Calculated properties

We ran the filling of voids (a learned potential's choice of filling) on Nb7O8 [Cmmm] (element: Li) and found that its number of Li atoms inserted per formula unit is 2.